Computed values

We ran r²SCAN+rVV10 on the zinc tin chloride ZnSnCl6 (No. 149) and found that its ρ_calc is 3.71 g/cm^3 and its atomization energy per atom is 2.84 eV atom⁻¹.
Experiment gives BaIF (P4/nmm) a density of 5.45 g/cm³ (Eu-doped). When matlockite-type BaIF (P4/nmm) is calculated with r²SCAN+rVV10, the ρ_calc is 5.50 g/cm^3, the decomposition energy ΔEd (compound minus competing phases) is -72 meV per atom and the atomization energy per atom is 4.76 eV atom⁻¹.
We ran r2SCAN on the platinum tin phosphide Pt5SnP (No. 123) and found that its ρ_calc is 16.80 g/cm^3, its decomposition energy ΔEd (compound minus competing phases) is 19 meV per atom, its atomization energy per atom is 5.42 eV atom⁻¹ and its density of states at the Fermi level is 0.33 per eV per atom.
Measurements on Cs2GeCl6 (Fm-3m) find a density of 3.45 g/cm³ ((NH4)2PtCl6 type, single crystal). We ran r²SCAN+rVV10 on Cs2GeCl6 (cesium hexachlorogermanate) (No. 225) and found that its ρ_calc is 3.50 g/cm^3, its decomposition energy ΔEd (compound minus competing phases) is -62 meV per atom and its atomization energy per atom is 3.24 eV atom⁻¹.
When the sodium barium oxide Na4BaO3 (No. 146) is calculated with r2SCAN, the ρ_calc is 3.72 g/cm^3 and the atomization energy per atom is 3.51 eV atom⁻¹.
When the cobalt nickel gallium germanide CoNiGa2Ge (No. 156) is calculated with PBE, the ρ_calc is 7.77 g/cm^3, the decomposition energy ΔEd (compound minus competing phases) is 11 meV per atom, the atomization energy per atom is 4.05 eV atom⁻¹ and the density of states at the Fermi level is 0.31 per eV per atom.
When the Ti-Mo-Ga compound Ti3Mo2Ga3 (No. 193) is calculated with r2SCAN, the ρ_calc is 7.06 g/cm^3, the atomization energy per atom is 4.62 eV atom⁻¹ and the density of states at the Fermi level is 0.462 per eV per atom.
When Zn25CdOS25 (No. 146) is calculated with PBEsol, the ρ_calc is 4.30 g/cm^3.
We ran r2SCAN on Gd3SnC (Pm-3m) and found that its ρ_calc is 8.27 g/cm^3, its decomposition energy ΔEd (compound minus competing phases) is -73 meV per atom, its atomization energy per atom is 5.27 eV atom⁻¹ and its density of states at the Fermi level is 0.30 per eV per atom.
Experimentally, AlAs (F-43m) has a density of 3.79 g/cm³ (298 K). Experimentally, AlAs (zincblende, F-43m) has a cohesive energy of 4 eV per atom. We ran r²SCAN+rVV10 on wurtzite aluminum arsenide (No. 186) and found that its ρ_calc is 3.72 g/cm^3, its decomposition energy ΔEd (compound minus competing phases) is 6 meV per atom and its atomization energy per atom is 4.00 eV atom⁻¹.
When the Ba-Au-Bi compound BaAuBi (No. 194) is calculated with r²SCAN+rVV10, the ρ_calc is 9.33 g/cm^3, the decomposition energy ΔEd (compound minus competing phases) is -93 meV per atom, the atomization energy per atom is 3.78 eV atom⁻¹ and the density of states at the Fermi level is 0.04 per eV per atom.
We ran PBE on ScCu2Al (Fm-3m) and found that its ρ_calc is 5.52 g/cm^3, its decomposition energy ΔEd (compound minus competing phases) is -39 meV per atom, its atomization energy per atom is 4.07 eV atom⁻¹ and its density of states at the Fermi level is 0.40 per eV per atom.
We ran r2SCAN on the Ca-Nd-Ni compound CaNdNi2 (No. 160) and found that its ρ_calc is 5.05 g/cm^3, its decomposition energy ΔEd (compound minus competing phases) is 14 meV per atom and its density of states at the Fermi level is 0.64 per eV per atom.
When the actinium rhodium nitride AcRhN (No. 131) is calculated with r2SCAN, the ρ_calc is 9.81 g/cm^3, the decomposition energy ΔEd (compound minus competing phases) is -66 meV per atom, the atomization energy per atom is 5.50 eV atom⁻¹ and the density of states at the Fermi level is 0.39 per eV per atom.
We ran r²SCAN+rVV10 on HfCl2F2 (I4/mmm) and found that its ρ_calc is 4.01 g/cm^3, its decomposition energy ΔEd (compound minus competing phases) is 97 meV per atom and its atomization energy per atom is 5.26 eV atom⁻¹.
When CsFeC3N3 (No. 225) is calculated with r²SCAN+rVV10, the ρ_calc is 3.61 g/cm^3, the decomposition energy ΔEd (compound minus competing phases) is -2 meV per atom and the atomization energy per atom is 5.65 eV atom⁻¹.
We ran r²SCAN+rVV10 on Pa3SnB (Pm-3m) and found that its ρ_calc is 11.92 g/cm^3, its decomposition energy ΔEd (compound minus competing phases) is 203 meV per atom, its atomization energy per atom is 6.25 eV atom⁻¹ and its density of states at the Fermi level is 1.18 per eV per atom.
When Pt2TlSb (P-6m2) is calculated with r²SCAN+rVV10, the ρ_calc is 14.36 g/cm^3, the decomposition energy ΔEd (compound minus competing phases) is 29 meV per atom, the atomization energy per atom is 4.66 eV atom⁻¹ and the density of states at the Fermi level is 0.40 per eV per atom.
We ran r²SCAN+rVV10 on the calcium tin arsenide CaSnAs2 (No. 140) and found that its ρ_calc is 5.36 g/cm^3, its decomposition energy ΔEd (compound minus competing phases) is 51 meV per atom and its atomization energy per atom is 3.63 eV atom⁻¹.
When beta-LiAsSe2 is calculated with r²SCAN+rVV10, the ρ_calc is 4.54 g/cm^3, the decomposition energy ΔEd (compound minus competing phases) is -22 meV per atom and the atomization energy per atom is 3.16 eV atom⁻¹.
When the Y-Pd-Ga compound YPdGa (No. 62) is calculated with r2SCAN, the ρ_calc is 7.49 g/cm^3, the decomposition energy ΔEd (compound minus competing phases) is -44 meV per atom, the atomization energy per atom is 4.63 eV atom⁻¹ and the density of states at the Fermi level is 0.56 per eV per atom.
Experimentally, GaAsO4 (hexagonal, P3121) has a density of 4.2 g/cm³. We ran r²SCAN+rVV10 on GaAsO4 (gallium arsenate) (No. 14) and found that its ρ_calc is 6.13 g/cm^3 and its atomization energy per atom is 4.62 eV atom⁻¹.
When Th3CN2 (No. 164) is calculated with PBE, the ρ_calc is 11.29 g/cm^3, the decomposition energy ΔEd (compound minus competing phases) is -2 meV per atom, the atomization energy per atom is 7.35 eV atom⁻¹ and the density of states at the Fermi level is 0.39 per eV per atom.
We ran r²SCAN+rVV10 on Sc2SiI2 (R-3m) and found that its ρ_calc is 4.41 g/cm^3, its decomposition energy ΔEd (compound minus competing phases) is 14 meV per atom and its atomization energy per atom is 4.39 eV atom⁻¹.
We ran r2SCAN on pyrochlore calcium pyroantimonate and found that its ρ_calc is 5.23 g/cm^3, its decomposition energy ΔEd (compound minus competing phases) is 27 meV per atom and its atomization energy per atom is 4.98 eV atom⁻¹.
We ran r2SCAN on the Zr-Nb-Ga compound Zr3Nb2Ga4 (No. 193) and found that its ρ_calc is 7.53 g/cm^3, its decomposition energy ΔEd (compound minus competing phases) is 39 meV per atom, its atomization energy per atom is 5.17 eV atom⁻¹ and its density of states at the Fermi level is 0.61 per eV per atom.
Experiment gives Na2Si4O9 (ertixiite, cubic) a density of 2.34 g/cm³ (calculated from X-ray cell). We ran r²SCAN+rVV10 on Na2Si4O9 (sodium tetrasilicate) (No. 5) and found that its ρ_calc is 2.42 g/cm^3 and its atomization energy per atom is 5.97 eV atom⁻¹.
We ran r²SCAN+rVV10 on the copper scandium telluride CuScTe2 (No. 122) and found that its ρ_calc is 5.04 g/cm^3, its decomposition energy ΔEd (compound minus competing phases) is 210 meV per atom and its atomization energy per atom is 4.05 eV atom⁻¹.
We ran r2SCAN on the dysprosium nickel antimonide DyNi2Sb2 (No. 129) and found that its ρ_calc is 9.10 g/cm^3, its decomposition energy ΔEd (compound minus competing phases) is 113 meV per atom and its density of states at the Fermi level is 0.39 per eV per atom.
We ran r²SCAN+rVV10 on Pt2Ba2SiI2 (No. 139) and found that its ρ_calc is 7.28 g/cm^3, its decomposition energy ΔEd (compound minus competing phases) is 157 meV per atom, its atomization energy per atom is 4.79 eV atom⁻¹ and its density of states at the Fermi level is 0.22 per eV per atom.
Experimentally, Zr2InN (P63/mmc) has a density of 7.53 g/cm³ (hexagonal, X-ray density). When the zirconium indium nitride Zr2InN (No. 194) is calculated with r2SCAN, the ρ_calc is 7.40 g/cm^3, the decomposition energy ΔEd (compound minus competing phases) is -18 meV per atom, the atomization energy per atom is 5.87 eV atom⁻¹ and the density of states at the Fermi level is 0.40 per eV per atom.
We ran r2SCAN on the W-Os compound WOs2 (No. 12) and found that its ρ_calc is 21.35 g/cm^3, its atomization energy per atom is 8.06 eV atom⁻¹ and its density of states at the Fermi level is 0.797 per eV per atom.